Compound, Symmetry, Case, Functional, Remark, Result, expt.
orthorhombic MoIr2Al8, Immm, "neutral Al antisite on the Ir site (AlIr), 44-atom cell", PBEsol, -, electronic density of states near the Fermi level (within about 0.4 eV) 0.328 states/eV per atom, -
trigonal Pb2Sn4Se5Te, P3m1, "neutral Pb antisite on the Se site (PbSe) (site 2 of 5), 36-atom cell, from the pure elements", PBEsol, -, defect formation energy 2.34 eV, -
tetragonal Zr2Si (dizirconium silicide), I4/mmm, "(100) face, 3.9 Å film", HSE06, doubtful: it includes the strain energy of another functional's geometry, E_surf 1.90 J/m^2, -
cubic CrCo3(111), Pm-3m, 4.0 Å film, PBEsol, doubtful, electronic density of states near the Fermi level (within about 0.2 eV) 1.139 states/eV per atom; spin polarization near the Fermi level -62.26 %; maximum site-projected spin moment 1.544 μB, -
Ti3MoZn2, Cmmm, -, N12, -, formation energy from the elements -0.18 eV/atom, -
monoclinic InGa4AsSb4, Cm, "neutral interstitial Cu (Cu_i), 30-atom cell, from the pure elements", vdW-DF-C09, doubtful: it includes the strain energy of another functional's geometry, defect formation energy 1.59 eV, -
MgPb4Se5, C2/m, "(110) surface, 12.0 Å film", HSE06, -, IP 5.04 eV, -
rhombohedral CoNi2Al2(0001), R-3m, 9.7 Å film, PBEsol, -, E_surf 1.93 J/m^2, -
tetragonal ZnSe (zinc selenide), P42/mnm, "(001) face, 12.0 Å film", HSE06, -, IP 6.34 eV, ZnSe (phase not stated): ionisation energy = 6.82 eV (photothreshold)
ZrHg, P4/mmm, "Ta substituting for Zr, 1 in 16", PET-OMat-S (machine-learned potential), -, substitution energy E_sub 1.22 eV, -
RuNi3Al4, P4/mmm, "Pt substituting for Ni (next to 8 Al and 6 Ni), 1 in 12", BEEF-vdW, -, electronic density of states near the Fermi level (within about 0.4 eV) 0.426 states/eV per atom, -
InZrF5, Cm, -, PBEsol, doubtful, electron effective mass 2.63 m_0, -
Bi2OS2, -, nanosheet, PBEsol, -, E_vac − E_CBM 3.41 eV, -
monoclinic CoNiPtCu4, C2/c, -, MACE-MPA-0 (machine-learned potential), -, Hill shear modulus 58.27 GPa; VRH Young's modulus 155.8 GPa; frequency of the highest optical mode at Γ in the computed cell 237.7 1/cm; alloy formation enthalpy from the Immm parent compounds CoPt2Cu4 and CoNi2Cu4 -4.528 meV atom⁻¹; VRH Poisson's ratio 0.337; polycrystalline longitudinal sound velocity 4.655 km s⁻¹, -
tetragonal La3Cu(110), P4/mmm, 7.7 Å film, PBEsol, doubtful, electronic density of states near the Fermi level (within about 0.2 eV) 1.323 states/eV per atom, -
Nb2Ru6B, Fm-3m, -, BEEF-vdW, doubtful: it includes the strain energy of another functional's geometry, formation energy from the elements -0.29 eV/atom, -
monoclinic Ag4Cu3(001), C2/m, 22.6 Å film, PBEsol, -, WF 4.36 eV, -
rhombohedral Pt4BiSb3As4, R3, -, r2SCAN, -, calculated density 11.02 g/cm3; mean nearest-neighbour (NN) spacing 2.574 Å; unit cell dimension a 8.942 Å; cell length c 10.80 Å; mean interatomic distance between antimony and its 4 nearest neighbouring atoms 2.658 Å; mean interatomic distance between bismuth and its 4 nearest neighbouring atoms 2.719 Å, -
triclinic Fe4Pt5Ni4, P-1, "neutral Fe antisite on the Pt site (FePt) (next to 4 Fe and 8 Pt), 26-atom cell, from the pure elements", HSE06, doubtful: it includes the strain energy of another functional's geometry, defect formation energy 0.03 eV, -
tetragonal V4MnIr5, P4/mmm, -, GAM, -, electronic density of states near the Fermi level (within about 0.4 eV) 1.089 states/eV per atom; spin polarization near the Fermi level 3.44 %, -
orthorhombic Mg2YAu(010), Cmcm, 15.2 Å film, PBEsol, -, calculated band gap 0.00 eV, -
orthorhombic CaIrIn4(001), Pmma, 22.3 Å film, HSE06, doubtful: it includes the strain energy of another functional's geometry, E_surf 0.96 J/m^2, -
orthorhombic MnRe3Al2, Amm2, -, LDA, -, electronic density of states near the Fermi level (within about 0.4 eV) 0.532 states/eV per atom, -
Ta4WC2N3, Cm, -, r2SCAN, -, unit cell dimension a 12.56 Å; length of lattice vector b 2.957 Å; cell length c 5.867 Å, -
hexagonal NbCu2, P63/mmc, -, PET-MAD-S 1.6 (machine-learned potential), -, K0 187 GPa, -
LaPtPdAl2, P4/nmm, "neutral Al-on-Pt antisite, 30-atom cell, from the pure elements", PBEsol, -, defect formation energy 1.79 eV, -
α-gallium oxide(0001), -, 9.0 Å film, r2SCAN, -, mean nearest-neighbour (NN) spacing 1.878 Å; vertical distance between the film's topmost and bottommost nuclei 6.952 Å; shortest nearest-neighbor distance 1.779 Å, -
ilmenite-type MgGeO3, R-3, "Ru substituting for Ge, 1 in 8", PBEsol, -, total spin moment ms of the cell 1.999 μB; maximum site-projected spin moment 1.445 μB, -
Pt2AuGa2, P4/mbm, "(100) surface, 7.4 Å film", r2SCAN, -, WF 5.01 eV, -
orthorhombic HfZr2N(010), Immm, 4.4 Å film, HSE06, doubtful: it includes the strain energy of another functional's geometry, E_surf 1.71 J/m^2, -
orthorhombic TiGeO4, Pmmm, "Cl substitutional on O (ClO) (next to 1 Ge and 2 Ti), 1 in 24", HSE06, -, unit cell dimension a 2.918 Å; length of lattice vector b 6.368 Å; cell length c 6.557 Å; average distance from the dopant site to its 3 nearest neighbors 2.280 Å; relative change in volume per atom 3.424 %, -
hexagonal ZrNiGa, P-62m, "Y substitutional on Zr (YZr), 1 in 9", N12, -, electronic density of states near the Fermi level (within about 0.4 eV) 0.520 states/eV per atom, -